{"formula": "interfacial In occupying Ge or Si lattice sites in the SiO2/Si0.75Ge0.25(001) heterostructure", "case": "sheet concentration of 1.66×10¹⁴ atoms/cm²", "xc": "DFT-HSE06", "remark": "an idealized interface; this method failed its lab check", "interface segregation energy with respect to a bulk-like site in Si0.75Ge0.25 [eV]": -0.12}
{"formula": "substitutional Ge on the Al, Ga or In site at the In0.5Al0.5P/In0.5Ga0.5P(001) heterointerface", "case": "sheet concentration of 0.78×10¹⁴ atoms/cm²", "xc": "DFT-r2SCAN", "interface segregation energy with respect to a bulk-like site in In0.5Ga0.5P [eV]": 0.01, "interface segregation energy with respect to a bulk-like site in In0.5Al0.5P [eV]": 0.00}
{"formula": "Mg dopant on the interfacial In site of the TiN(001)/InP(001) contact", "case": "sheet concentration of 1.43×10¹⁴ atoms/cm²", "xc": "DFT-HSE06", "remark": "a nearly equal site gives another shift; the reference site may not be converged; a lone dopant may differ; an idealized interface; the same calculation in r2SCAN failed its lab check on Si and Ge", "interface segregation energy with respect to a bulk-like site in InP [eV]": -0.81}
{"formula": "As-doped NiSi(212)/Si(001) interface (As on Si site)", "case": "sheet concentration of 1.69×10¹⁴ atoms/cm²", "xc": "DFT-r2SCAN", "remark": "a nearly equal site gives another shift; the contact is strongly strained; the reference site may not be converged; an idealized interface; this method failed its lab check", "segregation energy relative to bulk silicon [eV]": -0.70, "interface segregation energy with respect to a bulk-like site in NiSi [eV]": -0.88, "partitioning energy (bulk NiSi minus bulk Si) [eV]": 0.18}
{"formula": "Ru substituting for Ni at the NiGe(001)/Ge(001) interface", "case": "sheet concentration of 1.03×10¹⁴ atoms/cm²", "xc": "DFT-HSE06", "remark": "the contact is strongly strained; an idealized interface; the same calculation in r2SCAN failed its lab check", "interface segregation energy with respect to a bulk-like site in NiGe [eV]": -0.36}
{"formula": "substitutional Sc on the Ti site at the Ti5Si3(10-11)/Si(001) interface", "case": "sheet concentration of 1.69×10¹⁴ atoms/cm²", "xc": "DFT-HSE06", "remark": "the contact is strongly strained; an idealized interface; the same calculation in r2SCAN failed its lab check", "interface segregation energy with respect to a bulk-like site in Ti5Si3 [eV]": -0.73}
{"formula": "In-doped NiGe(101)/Ge(111) interface (In on Ge site)", "case": "sheet concentration of 0.9×10¹⁴ atoms/cm²", "xc": "DFT-r2SCAN", "remark": "an idealized interface; this method failed its lab check", "segregation energy relative to bulk germanium [eV]": -1.08, "interface segregation energy with respect to a bulk-like site in NiGe [eV]": -0.72}
{"formula": "In-doped Ti5Si3(10-11)/Si(001) interface (In on Si site)", "case": "sheet concentration of 1.69×10¹⁴ atoms/cm²", "xc": "DFT-r2SCAN", "remark": "another sort of site lies lower; the contact is strongly strained; an idealized interface; this method failed its lab check", "segregation energy relative to bulk silicon [eV]": -1.38, "interface segregation energy with respect to a bulk-like site in Ti5Si3 [eV]": -2.37, "partitioning energy (bulk Ti5Si3 minus bulk Si) [eV]": 0.99}